DFT results

Ir2RhCo3 [P3m1], (11-20) surface, 7.9 Å film / PBEsol / work function Φ 4.71 eV
fcc Ir [No. 225], Ag substitutional, 6.25% Ag-doped / r2SCAN / a-axis lattice constant 3.858 Å / average bond length at the dopant site (12 nearest neighbors) 2.770 Å / relative change in volume per atom 1.066 %
TiO2-II [Pbcn], Cu substituting for Ti, 6.25% Cu / r2SCAN / total magnetization of the cell 1 μB / maximum atom-resolved spin moment 0.529 μB
cubic RuPd<sub>7</sub> [No. 225] / r2SCAN / DOS near E<sub>F</sub> (about ±0.4 eV) 1.554 states/eV per atom
rhombohedral BaVF<sub>6</sub> [No. 148] / PBEsol+U / calculated bandgap energy 1.76 eV
CdI2-type TiTe<sub>2</sub>, In incorporated on the Ti sublattice, sublattice concentration 1/9 / r2SCAN+SOC (remark: doubtful: it includes the strain energy of another functional's geometry) / ΔE<sub>sub</sub> 2.20 eV
monoclinic Hg<sub>3</sub>Zn<sub>2</sub>S<sub>5</sub> [No. 8] / HSE06 / calculated bandgap energy 1.29 eV
monoclinic TaSn<sub>4</sub>S<sub>5</sub>Se<sub>5</sub> [No. 8], atomically thin sheet, number of layers: 1 / MACE-MPA-0 (machine-learned potential) (remark: doubtful: it includes the strain energy of another functional's geometry) / E<sub>f</sub> -0.45 eV atom⁻¹
hexagonal BaCo<sub>2</sub>Ga<sub>9</sub> [No. 191], neutral Xe interstitial, 24 atoms per supercell, pure elements as reference / HSE06 (remark: doubtful: it includes the strain energy of another functional's geometry) / formation energy E<sub>f</sub> 8.75 eV
TiS<sub>3</sub>, neutral Ti on the S site (3-fold site) in a sheet, supercell size: 32 atoms / HSE06 (remark: doubtful) / CBM depth below vacuum 4.61 eV
tetragonal In<sub>2</sub>GaAl<sub>2</sub>Sb<sub>5</sub> [No. 119], (100) slab, slab thickness = 4.5 Å / r2SCAN / ionization energy 5.03 eV
tetragonal Bi<sub>2</sub>O<sub>2</sub>BrI [No. 99], atomically thin sheet, number of layers: 1 / HSE06+D3(BJ) (remark: doubtful) / ionization energy 7.03 eV
monoclinic ZrTeS<sub>4</sub> [No. 12], atomically thin sheet, number of layers: 1 / MS-B86bl (remark: doubtful: it includes the strain energy of another functional's geometry) / E<sub>f</sub> -0.72 eV atom⁻¹
NaRhF6 [Fm-3m, #225] / r2SCAN / a-axis lattice constant 8.250 Å / ρ 2.838 g/cm^3 / mean distance to the closest neighbouring atom 1.913 Å / shortest nearest-neighbor distance 1.864 Å
rhombohedral Ca<sub>3</sub>MgPd<sub>8</sub> [No. 160], Hf incorporated on the Ca sublattice (next to 3 Ca, 1 Mg and 12 Pd), sublattice concentration 1/12 / HSE06 / DOS near E<sub>F</sub> (about ±0.4 eV) 0.413 states/eV per atom
Ti6MnP2 [P31m], W substituting for Ti (12-fold site), 1 in 18 / r2SCAN / DOS near E<sub>F</sub> (about ±0.4 eV) 0.903 states/eV per atom
tetragonal Mg<sub>6</sub>GaSn [No. 123], Ge incorporated on the Sn sublattice, sublattice concentration 1/8 / r2SCAN / DOS near E<sub>F</sub> (about ±0.4 eV) 0.344 states/eV per atom
Mn2Sb2O7 [Fd-3m], N substituting for O (4-fold site), 1 in 28 / r2SCAN (remark: not the ground state) / ΔE<sub>sub</sub> 4.37 eV
orthorhombic ScNbO<sub>4</sub> [No. 30], Sb incorporated on the Nb sublattice, sublattice concentration 1/8 / PBEsol / ΔE<sub>sub</sub> 4.60 eV
triclinic TiAuZnGa [No. 2] / r2SCAN / Θ<sub>D</sub> (elastic) 323.8 K
tetragonal La<sub>2</sub>Nb<sub>2</sub>O<sub>5</sub>S<sub>2</sub> [No. 139], neutral B interstitial, 33 atoms per supercell, pure elements as reference / r2SCAN+SOC (remark: doubtful: it includes the strain energy of another functional's geometry) / formation energy E<sub>f</sub> 1.15 eV
monoclinic SnGe<sub>7</sub> [No. 12], neutral Ge vacancy (site 2 of 5), supercell size: 32 atoms / r2SCAN+rVV10 / DOS near E<sub>F</sub> (about ±0.4 eV) 0.165 states/eV per atom
tetragonal Sc<sub>3</sub>ZrGa<sub>12</sub> [No. 123], neutral Ga vacancy (site 3 of 5), supercell size: 32 atoms / SOGGA / DOS near E<sub>F</sub> (about ±0.4 eV) 0.369 states/eV per atom
WMoS3Te [R3m], I substituting for Te, 1 in 4 / r2SCAN+D3(BJ) / calculated largest energy gap near the Fermi level 0.419 eV / calculated ε(lowest unoccupied) − ε(highest occupied) 0.000 eV